DFT results

* full-Heusler ZrNi2Ga, (110) surface, 8.5 Å thick layer: PET-MAD-S 1.6 (machine-learned potential) surface energy γ 1.7 J m-2
* RhPt [No. 141], (110) surface, 9.5 Å thick layer: HSE12s (remark: doubtful: it includes the strain energy of another functional's geometry) surface energy γ 2.3 J m-2